Calculated properties

crystal; space group; system; theory; frequency below which heat is carried in 100 nm grains (50%) [cm-1]; frequency below which heat is carried in 100 nm grains (90%) [cm-1]
O7Si2VZr; C2; at a temperature of 600 K; r2SCAN+U; 87; 337
Sr3Ga3Ge2NbO14; P321; at 600 K; r2SCAN; 59; 313